Calculated properties

Task: estimate the PBEsol result for interstitial Ar in cubic BN (in the lowest-lying minimum on its diffusion path) (remark: a rival form or path lies close; not checked against measurements).
Answer: V$_{rel}$ (q = 0) 18.8 Å³

Task: estimate the HSE06 ΔSCF on r2SCAN+rVV10 geometries result for an O atom (in C5H7O2; bonded to C; accepting 2 H bonds from O) of reacted acetylacetone (enol) (split into C5H7O2 (on Ga) and H (on O)) on OH-terminated β-Ga$_2$O$_3$(010) with 5.8 terminal and 5.8 bridging hydroxyls per nm² (adsorbed at a surface density of 0.73 × 10¹⁴ per cm²) (remark: not checked against measurements; other products may be lower).
Answer: O 1s binding energy shift relative to O bonded to C in gas-phase acetylacetone -0.40 eV

Task: estimate the r2SCAN molecular dynamics result for the recoil ejection of ZrF2 from the surface of fluorinated m-ZrO$_2$ (001) bearing 7.5 bridge-bonded F per nm² (13.88 eV recoil along the outward surface normal applied to ZrF$_2$ as a unit, bridging ligands included, 4 Zr-O and 2 F-Zr surface bonds, Zr 1.14 Å beneath the topmost atom, 1.07 nm² supercell, T = 0 K, single MD trajectory).
Answer: polar ejection angle θ of ZrF$_2$O at the moment of escape 37 deg, lateral center-of-mass kinetic energy of ZrF$_2$O upon detachment from the surface 0.66 eV, kinetic energy of ZrF$_2$O in its center-of-mass frame as it clears the surface 0.56 eV, slab KE as the ZrF$_2$O fragment clears the surface 2.40 eV and maximum slab-atom displacement d$_{max}$ as the ZrF$_2$O clears the surface 0.69 Å

Task: estimate the B3LYP-D4/C-PCM result for the fourth transition state in the aqueous cleavage of the Si-O bond of Si(OH)3-OB(OH)2 (a cluster model of borosilicate glass) by HF with H3PO4 (3 further explicit waters, etchant at 1 mol/L, its parts already together, associative path; at this point: Si-O breaks).
Answer: interatomic distance r(Si-O) for the bond to the departing group 2.171 Å and imag. freq. (abs. value) 86 cm-1

Task: estimate the rev-vdW-DF2 result for an antiparallel bilayer of Bi2SeTe2 sliding from AbCaB CbAcB to AbCaB AcBaC stacking (sites labeled bottom to top, uppercase for anions and lowercase for cations) (remark: the same calculation in r2SCAN+rVV10 missed its lab check; sensitive to the choice of valence shells).
Answer: width of a shear stacking boundary according to the Frenkel-Kontorova model 3.36 nm

Task: estimate the ωB97M-V/C-PCM//B3LYP-D4 result for the aqueous cleavage of the Si-N bond of Si(CH3)(NH2)2-NHSiH3 (a cluster model of SiCN) by OH⁻ with N(CH3)4⁺ (3 further explicit waters, etchant at 1 mol/L, its parts already together, associative path) (remark: this method missed its lab check; the change with temperature is unreliable; ωB97M-V's Si-N barriers are far below those from measured etch rates).
Answer: log10(k$_{Eyring}$/s⁻¹) per bond at 80 °C with 1 mol/L pre-associated etchant -0.7

Task: estimate the LAK ΔSCF on r2SCAN geometries result for an In atom (neighbours O at 2.16, 2.20, 2.23, 2.27 and 2.29 Å; H at 1.84 Å; nearest metal Ga at 3.13 Å; 1.84 Å from the defect) at interstitial H (charge -1; as H on metal; nearest metals In at 1.8 Å, In at 1.9 Å, Ga at 2.9 Å, Ga at 3.0 Å and Ga at 3.1 Å) in non-crystalline In–Ga–Zn oxide with [In]:[Ga]:[Zn] = 3:2:1 (remark: not checked against measurements; a learned potential made the glass; usually not the lowest form at this charge; includes a lasting rearrangement of the glass; without the cell's charged background, about 0.2 eV higher per unit of positive charge).
Answer: In 3d XPS binding energy shift vs. the mean over In atoms in the defect-free film 0.27 eV

Q: What does RPBE//r2SCAN+rVV10 give for the reaction H* + H* → H2(g) (recombinative desorption) at two bonded surface atoms (Ga-H and Sb-H) on otherwise clean GaSb(110) surface (periodic surface cell, 1.58 nm²) (remark: r2SCAN+rVV10 missed its lab check on barriers)?
A: The activation barrier is 1.05 eV and the reverse activation barrier measured from the adsorbed final state is 1.31 eV.